LDA gives RbVN2 [Fd-3m] an effective mass of electrons of 0.19 m₀.